Compound & System & Theory & Remark & Result \\
\hline
the reaction Ir(EtCp)(cod)* → Ir(cyclo[C(CHCH3)CHCHCHCH])(cod)* + H* on Ir(111) precovered with 1.2 (EtCp) per nm² & 1.61 nm² cell, cod: 1,5-cyclooctadiene & optB88-vdW//rev-vdW-DF2 & the same calculation in rev-vdW-DF2 missed its lab check on clean surfaces' barriers; the barrier may be too high, as the path starts above the reactants' lowest state & forward activation barrier from the adsorbed reactant 1.15 eV \\
dissociation of adsorbed cyclo[C(CCH)CHCH(O)CHCH] into cyclo[C(CC)CHCH(O)CHCH]* and H* on Ru(10$\bar{1}$1) & - & optB88-vdW//rev-vdW-DF2 & the same calculation in rev-vdW-DF2 missed its lab check & forward activation barrier from the adsorbed reactant 0.76 eV \\
the reaction SiHBr3* → SiBr3* + H* on Si-terminated hexagonal MoSi2(10-11) & - & RPBE//rev-vdW-DF2 & DFT didn't follow the whole path; the reactant is unbound in this method, so this means little & forward activation barrier from the adsorbed reactant 0.55 eV \\
reaction cyclo[CH2CH2CH2CH2CH]* → cyclo[CH2CH2CH2CHCH]* + H* on Si-terminated ZrSi2(021) (axes c < a < b) & - & RPBE//rev-vdW-DF2 & - & forward activation barrier from the adsorbed reactant 1.64 eV \\
Cl-transfer step from adsorbed SiHCl$_2$ to the Mo(321) surface, SiHCl$_2$* → SiHCl* + Cl* & - & RPBE//rev-vdW-DF2 & - & forward activation barrier from the adsorbed reactant 0.05 eV \\
cleavage of SiH$_2$CH$_2$CHCH$_2$* into CH$_2$CHCH$_2$* and SiH$_2$* on δ-Ni$_2$Si(100) terminated by Ni (axis convention b < a < c) & - & r2SCAN+rVV10//rev-vdW-DF2 & the same calculation in rev-vdW-DF2 missed its lab check & forward activation barrier from the adsorbed reactant 1.11 eV \\
H-transfer step from adsorbed CCHCHC to the Co(0001) surface, CCHCHC* → CCHCC* + H* & - & RPBE//rev-vdW-DF2 & - & forward activation barrier from the adsorbed reactant 1.43 eV \\
the reaction SiHCl2* → SiCl2* + H* on Rh(111) & - & RPBE//rev-vdW-DF2 & the saddle is mainly another motion than the bond's breaking & forward activation barrier from the adsorbed reactant 0.06 eV \\
reaction Cu(cyclo[CCH2CH2CHCHCH2CH2CH])* → Cu* + cyclo[CCH2CH2CHCHCH2CH2CH]* on Al-terminated θ-CuAl2(001) & - & rev-vdW-DF2 & this method missed its lab check; the surface itself rearranges; the saddle has no imaginary mode on a rigid slab & forward activation barrier from the adsorbed reactant 0.44 eV \\
elementary step Ta(CH$_2$)* → Ta* + CH$_2$* on the Al-terminated Al$_3$Ta(110) slab & - & RPBE//rev-vdW-DF2 & the saddle has no imaginary mode on a rigid slab & forward activation barrier from the adsorbed reactant 1.50 eV \\
IrF$_4$* → IrF$_3$* + F* on Al/Ir-terminated IrAl(110) & - & rev-vdW-DF2 & this method missed its lab check; the saddle has no imaginary mode on a rigid slab; further bonds break past the saddle & forward activation barrier from the adsorbed reactant 0.71 eV \\
reaction cyclo[CH2CH2CH2CHCHCH]* → chd* + H* on Al-terminated Al3Ti(110) & chd: 1,3-cyclohexadiene & RPBE//rev-vdW-DF2 & - & forward activation barrier from the adsorbed reactant 1.44 eV \\
the reaction SiHF* → SiF* + H* on Si-terminated TaSi2(10-12) & - & RPBE//rev-vdW-DF2 & the surface itself rearranges & forward activation barrier from the adsorbed reactant 0.06 eV \\
CH$_2$CHCHC(ads) → CHCHCHC(ads) + H(ads) on Al-terminated γ-TiAl(110) & - & optB88-vdW//rev-vdW-DF2 & the same calculation in rev-vdW-DF2 missed its lab check & forward activation barrier from the adsorbed reactant 0.62 eV \\
reaction RhF$_6$(a) → RhF$_5$(a) + F(a) on RhSi(011) in the MnP structure with Si termination (axes b < a < c) & - & r2SCAN+rVV10//rev-vdW-DF2 & the same calculation in rev-vdW-DF2 missed its lab check; it probably has a faster way to split & forward activation barrier from the adsorbed reactant 0.15 eV; apparent activation energy relative to the gas-phase reactant -6.71 eV \\
dissociation of cyclo[CH$_2$CH$_2$CH$_2$CH$_2$CH$_2$CH$_2$]* into cyclo[CH$_2$CH$_2$CH$_2$CH$_2$CH$_2$CH]* and H* on the Si-terminated (112) surface of tetragonal WSi$_2$ & - & rev-vdW-DF2 & this method missed its lab check & forward activation barrier from the adsorbed reactant 1.30 eV; apparent activation energy relative to the gas-phase reactant 0.84 eV \\
*MoO(NH)(OH)Cl$_2$ → *MoO(OH)Cl$_2$ + *NH on β-Mo$_2$N(001) (Mo/N-terminated) & - & RPBE//rev-vdW-DF2 & a lower path, on which other bonds change too, may exist; a much lower path may exist & forward activation barrier from the adsorbed reactant 1.69 eV \\
SiHN(CH$_3$)$_2$* → SiN(CH$_3$)$_2$* + H* on Co/Si-terminated CoSi(100) & - & optB88-vdW//rev-vdW-DF2 & the same calculation in rev-vdW-DF2 missed its lab check & forward activation barrier from the adsorbed reactant 0.38 eV \\
Rh(CH$_2$CHCH$_2$)(CO)$_2$* → Rh(CH$_2$CHCH)(CO)$_2$* + H* on Al/Rh-terminated RhAl(110) & - & r2SCAN+rVV10//rev-vdW-DF2 & the same calculation in rev-vdW-DF2 missed its lab check & forward activation barrier from the adsorbed reactant 1.10 eV; apparent activation energy relative to the gas-phase reactant -2.23 eV \\
the reaction SiHF3* → SiHF2* + F* on Si/Ti-terminated C54-TiSi2(131) (axes a < b < c) & - & rev-vdW-DF2 & this method missed its lab check; the barrier may be too low, as DFT didn't follow the whole path & forward activation barrier from the adsorbed reactant 0.06 eV; apparent activation energy relative to the gas-phase reactant -1.21 eV \\
reaction cyclo[CH(SiI)CHCHCHCH]* → cyclo[CH(Si)CHCHCHCH]* + I* on Si-terminated CoSi$_2$(111) & - & rev-vdW-DF2 & this method missed its lab check & forward activation barrier from the adsorbed reactant 0.33 eV \\
reaction Al(N(CH3)2)(C2H5)* → Al(N(CH3)2)* + C2H5* on Al/Sc-terminated Al3Sc(111) & - & optB88-vdW//rev-vdW-DF2 & the same calculation in rev-vdW-DF2 missed its lab check & forward activation barrier from the adsorbed reactant 1.35 eV \\
SiFI* → SiI* + F* on Ni/Si-terminated NiSi(111) & - & optB88-vdW//rev-vdW-DF2 & the same calculation in rev-vdW-DF2 missed its lab check; the surface itself rearranges; an adsorbate has partly split & forward activation barrier from the adsorbed reactant 0.82 eV \\
the reaction (Cp)* → cyclo[CCHCHCHCH]* + H* on Si-terminated IrSi(011) (axes b < a < c) & - & rev-vdW-DF2 & this method missed its lab check & forward activation barrier from the adsorbed reactant 0.99 eV \\
reaction Al(iPr-amd)(CH3)2* → Al(iPr-amd)(CH3)* + CH3* on Al/Co-terminated CoAl(110) & iPr-amd: N,N'-diisopropylacetamidinate & r2SCAN+rVV10//rev-vdW-DF2 & the same calculation in rev-vdW-DF2 missed its lab check; the slab's lower magnetic state isn't used; the top lies below the separated reactants or products & forward activation barrier from the adsorbed reactant -0.13 eV; apparent activation energy relative to the gas-phase reactant -1.73 eV \\
the reaction CH3CHCH2* → CH3CHCH* + H* on Al-terminated RuAl(100) & - & optB88-vdW//rev-vdW-DF2 & the same calculation in rev-vdW-DF2 missed its lab check & forward activation barrier from the adsorbed reactant 1.26 eV; apparent activation energy relative to the gas-phase reactant 0.30 eV \\